## VMoN2 in P-6m2, hexagonal
MS2 results
density of states within about 0.2 eV of the Fermi level: 0.482 states/eV per atom
mean Fermi velocity: 4.296 10⁵ m/s

## CaF2-type NiSi2, +1.5% (001) biaxial strain
AM05 results
density of states within about 0.2 eV of the Fermi level: 0.297 states/eV per atom
mean Fermi velocity: 6.534 10⁵ m/s
energy relative to the unstrained cell: 2.802 meV/atom
mean in-plane stress, positive in tension: 2.242 GPa

## RhAg2Cu2Al5 in Cm, monoclinic, shear strain of +4.5% between the [001] and [010] directions
DFT-PBEsol results
density of states within about 0.2 eV of the Fermi level: 0.259 states/eV per atom

## SnNb2Te6, 2D sheet
DFT-PBEsol results
remark: doubtful
density of states within about 0.2 eV of the Fermi level: 0.495 states/eV per atom

## TaNbC2 in C2/m, +1.6% uniaxial strain along [001], other dimensions held
DFT-r2SCAN results
density of states within about 0.2 eV of the Fermi level: 0.339 states/eV per atom
energy relative to the unstrained cell: 4.909 meV/atom
uniaxial stress, positive in tension: 8.765 GPa

## Ga2NP in R3m, rhombohedral
PBE+D2 results
density of states within about 0.2 eV of the Fermi level: 0.075 states/eV per atom

## ordered Nb0.5Ta0.5B in P4/mmm, tetragonal
SCAN results
density of states within about 0.2 eV of the Fermi level: 0.184 states/eV per atom
mean Fermi velocity: 5.448 10⁵ m/s

## Ti2CSi in R-3m, +1.6% biaxial strain in the (0001) plane
DFT-PBE results
density of states within about 0.2 eV of the Fermi level: 0.479 states/eV per atom
mean Fermi velocity: 4.054 10⁵ m/s

## Ge5C3 in P3m1, trigonal, under 4 GPa pressure
DFT-PBEsol results
density of states within about 0.2 eV of the Fermi level: 0.290 states/eV per atom

## WHfTe4 in P3m1, trigonal
DFT (LDA) results
density of states within about 0.2 eV of the Fermi level: 0.330 states/eV per atom

## Ba2RuNbO6 in P4/mmm, tetragonal, -1.5% (110) biaxial strain
LDA (VWN) results
density of states within about 0.2 eV of the Fermi level: 0.455 states/eV per atom
largest spin moment on one atom: 0.001 μB

## CoCu in R-3m
DFT-PBEsol results
density of states within about 0.2 eV of the Fermi level: 0.981 states/eV per atom
mean Fermi velocity: 3.419 10⁵ m/s
spin polarisation near the Fermi level: -64.80 %
largest spin moment on one atom: 1.541 μB
energy relative to the Cmmm structure: -55.95 meV/atom

## TlNdTe2 in R-3m, rhombohedral
DFT-PBEsol results
density of states within about 0.2 eV of the Fermi level: 1.491 states/eV per atom
mean Fermi velocity: 0.846 10⁵ m/s
spin polarisation near the Fermi level: 95.46 %
largest spin moment on one atom: 3.023 μB

## In4C2Sn in R3m, rhombohedral, +3% (0001) biaxial strain
vdW-DF-C09 results
density of states within about 0.2 eV of the Fermi level: 0.333 states/eV per atom

## MgOsO3 in R-3, rhombohedral
DFT-PBEsol results
density of states within about 0.2 eV of the Fermi level: 0.501 states/eV per atom
spin polarisation near the Fermi level: 44.10 %
largest spin moment on one atom: 0.530 μB

## SrMgCuAs2 in P3m1, trigonal
RPBE results
density of states within about 0.2 eV of the Fermi level: 0.502 states/eV per atom